First-principles data

Ba2AuCuP2 [P-6m2] / HSE06 (remark: without LO-TO splitting) / highest phonon wavenumber at q = 0 (without LO–TO splitting): 215 cm-1
Li<sub>3</sub>YSc<sub>2</sub>S<sub>3</sub>Te<sub>3</sub> [P31m, no. 157] / MS2 / atomic volume: 25 A^3/atom
Ru5Ni [P-6m2], +2.4% uniaxial strain along [1-100] / r²SCAN / atomic volume: 13 A^3/atom
PdSn<sub>2</sub> [Fm-3m, no. 225], -3% axial strain in the [001] direction / HSE06 / density of states within about 0.2 eV of the Fermi energy: 0.317 states/eV per atom / mean carrier speed at the Fermi energy: 11.37 10⁵ m/s / stress along the uniaxial loading direction (positive for tension): -1.916 GPa
CsCdAs [C2/m, no. 12] / PBEsol (remark: doubtful) / ⟨ε<sub>∞</sub>⟩: 8.642 / orientationally averaged refractive index in the long-wavelength limit: 2.940
Ba2CuAgO3 [Cm] / MACE-MPA-0+D3(BJ) (machine-learned potential) / bulk modulus B: 47 GPa
NaBeAs [P4/nmm, no. 129] / mBEEF / theoretical bandgap energy: 1.8 eV
ZrTaSnSe<sub>6</sub> [P3m1, no. 156] / HSE06+D3(BJ) / density of states within about 0.2 eV of the Fermi energy: 0.242 states/eV per atom
InAl3P4 [P-43m] / DD-RSH-CAM / theoretical bandgap energy: 2.4 eV
Al<sub>5</sub>N<sub>2</sub>AsSb<sub>2</sub> [R3m, no. 160] / PBEsol / density of states within about 0.2 eV of the Fermi energy: 0.316 states/eV per atom
CoIr<sub>3</sub>Sb<sub>4</sub>Te<sub>4</sub> [R3, no. 146] / DD-r²SCANH / theoretical direct band gap: 1.273 eV
lithium hexafluorohafnate (Li<sub>2</sub>HfF<sub>6</sub>) [P-31m, no. 162] / G0W0+BSE / E<sub>b</sub> (lowest direct exciton): 3.280 eV / lowest bright exciton energy: 9.777 eV / refractive index at 589 nm including excitonic effects: 1.493
InCu<sub>2</sub>Sn<sub>4</sub> [R-3m, no. 166], (11-20)-plane biaxial strain: +2% / HSE06 / theoretical bandgap energy: 0.0 eV
KLaSn<sub>2</sub>O<sub>6</sub> [Imm2, no. 44] / HSE06 / atomic volume: 13 A^3/atom
Ba<sub>3</sub>AlO [Pm-3m, no. 221] / HSE06 / density of states within about 0.2 eV of the Fermi energy: 0.900 states/eV per atom
LuAlSn [P-6m2, no. 187] / PET-OMat-S (machine-learned potential) / E<sub>form</sub>: -0.4 eV/atom